Formula, Space group, Case, Method, Remark, Result, experiment
YZr3N4 (yttrium zirconium nitride), "Pm-3m, #221", "neutral Y monovacancy (V_Y), 32-atom cell, from the pure elements", DFT-r2SCAN, doubtful, E_form 3.6 eV, -
V2GaC, P63/mmc, "Li substituting for Ga, 1 in 8", PET-OMat-S (machine-learned potential), -, substitution energy 1.2 eV, -
TiV4W, F-43m, "Nb substituting for W, 1 in 4", DFT-r2SCAN, -, DOS near EF (about ±0.4 eV) 1.432 states/eV per atom, -
MgLaCuZn intermetallic, "F-43m, #216", "(1 1 0) surface plane, 7.3 Å film", DFT-PBEsol, -, work function 3.2 eV, -
CaYPd5Si2 (calcium yttrium palladium silicide), "P4/mmm, #123", -, DFT-r2SCAN, -, DOS near EF (about ±0.4 eV) 0.444 states/eV per atom, -
Ni2Cu4Al9 intermetallic, "P-3m1, #164", -, DFT-HSE06, -, DOS near EF (about ±0.4 eV) 0.182 states/eV per atom, -
Ti6Ir7Al16 intermetallic, "Fm-3m, #225", "neutral Ir monovacancy (V_Ir) (site 1 of 2), 29-atom cell, from the pure elements", PET-OMat-S (machine-learned potential), -, E_form 2.8 eV, -
Li5AgV2S6Se2, "Cm, #8", -, HSEsol, -, median optical transition energy 5.841 eV, -
SrLaCuTe3 (strontium lanthanum copper telluride), "P2_1/m, #11", -, DFT-PBEsol, -, elastic-constant Debye temperature TD 182.4 K, -
MnAu2Ag intermetallic, "I-4m2, #119", -, DFT-r2SCAN, -, DOS near EF (about ±0.4 eV) 0.320 states/eV per atom; spin polarisation in the vicinity of the Fermi level -19.79 %; largest local spin magnetic moment μ_spin 4.406 μ_B, -
Ti3Ir2Si3 (titanium iridium silicide), "Cmcm, #63", "neutral antisite Ti on the Si sublattice (Ti_Si) (next to 2 Ir and 7 Ti), 48-atom cell", DFT-r2SCAN, -, DOS near EF (about ±0.4 eV) 0.610 states/eV per atom, -
Mg2CdZn5O8 (magnesium cadmium zinc oxide), "P3m1, #156", "neutral Cd monovacancy (V_Cd), 64-atom cell", DD-r2SCANH, -, calculated highest occupied to lowest unoccupied eigenvalue gap 0.000 eV; cell spin magnetic moment 2 μ_B; largest local spin magnetic moment μ_spin 0.783 μ_B, -
Ir8In intermetallic, "I4/mmm, #139", "(1 1 0) surface plane, 11.6 Å film", DFT-HSE06, -, work function 5.5 eV, -
BSe, "Fmm2, #42", "isolated sheet, 2 layers", DFT (LDA), doubtful: the result may owe much to the strain of another method's geometry, hole effective mass (harmonic mean over directions) 6.031 m0, -
YGa6AlN8 (yttrium gallium aluminum nitride), "P-42m, #111", "neutral native Al interstitial (Al_i), 32-atom cell", DFT-r2SCAN, -, largest displacement of a host atom 0.936 Å, -
La2Nb25C27 (lanthanum niobium carbide), "I4/mmm, #139", middle pair, r2SCAN+D3(BJ)-ATM+SOC, -, DOS near EF (about ±0.4 eV) 0.367 states/eV per atom, -
Sc5SiS4, "I4/m, #87", "(1 1 0) surface plane, 17.5 Å film", DFT-r2SCAN, -, average nearest-neighbour interatomic distance 2.563 Å; geometric slab thickness excluding atomic radii 16.71 Å; shortest nearest-neighbor distance 2.426 Å, -
GaIn4AsPSb3, Pm, -, WC, doubtful: it includes the strain energy of another functional's geometry, ΔE_mix vs. R3m GaIn4As2Sb3 and R3m GaIn4P2Sb3 -0.312 meV per atom, -
Zr2TiGeO8, C222, "neutral Zr-on-Ti antisite, 48-atom cell", DFT-PBEsol, -, calculated largest energy gap near the Fermi level 2.988 eV; calculated highest occupied to lowest unoccupied eigenvalue gap 2.988 eV, -
Zr2S3Te, "C2/m, #12", "neutral S monovacancy (V_S) (site 1 of 3), 36-atom cell, from the pure elements", DFT (LDA), doubtful: it includes the strain energy of another functional's geometry, E_form 3.3 eV, -
MgO (magnesium oxide), "P6_3mc, #186", "(11-20) surface plane, 6.5 Å film", rigid-ion Morse (force field), -, surface energy 1.3 J/m², MgO (Fm-3m): mean surface energy 1 J/m² (298 K)
YCoGe2 (yttrium cobalt germanide), "Cmcm, #63", "(1 0 0) surface plane, 8.2 Å film", DFT-HSE06, doubtful: it includes the strain energy of another functional's geometry, surface energy 1.5 J/m², -
UPS, "P4/nmm, #129", "neutral U monovacancy (V_U), 24-atom cell, from the pure elements", PBEsol+D3(BJ)-ATM, doubtful: it includes the strain energy of another functional's geometry, E_form 3.0 eV, -
CoCu2Al4 intermetallic, "R-3m, #166", "(11-20) surface plane, 4.1 Å film", SevenNet-0 (machine-learned potential), -, surface energy 1.4 J/m², -
WMo3Se6Te2, P-6m2, "P substituting for Te, 1 in 6", HSE06+D3(BJ), doubtful: it includes the strain energy of another functional's geometry, substitution energy 0.3 eV, -
TiCoSi, P4/nmm, "neutral Si-on-Co antisite, 24-atom cell", MN12-L, -, DOS near EF (about ±0.4 eV) 0.549 states/eV per atom, -
Hf3Zr3GaBi2, P-62m, -, DFT-r2SCAN, -, volume 22 Å³ per atom, -
Ce3SnS8 (cerium tin sulfide), "Pm-3m, #221", -, SevenNet-0 (machine-learned potential), -, volume 23 Å³ per atom, -
ZrTiSn2S8 (zirconium titanium tin sulfide), "P2/m, #10", "As substituting for S (As_S) (next to 2 Sn and 1 Zr), 1 in 16", SOGGA11, doubtful: it includes the strain energy of another functional's geometry, substitution energy 2.2 eV, -
Ge4S2SeTe, "Cc, #9", "Bi substituting for Te (Bi_Te), 1 in 4", DFT-HSE06, doubtful: it includes the strain energy of another functional's geometry, substitution energy 1.3 eV, -
CsOsNO3, "Pnma, #62", "P substituting for O (P_O) (3-fold site), 1 in 12", GAM, -, cell spin magnetic moment 1 μ_B; largest local spin magnetic moment μ_spin 0.415 μ_B, -
SnGeSi6, "P3m1, #156", "neutral Ge monovacancy (V_Ge), 32-atom cell, from the pure elements", r2SCAN+SOC, doubtful: it includes the strain energy of another functional's geometry, E_form 3.5 eV, -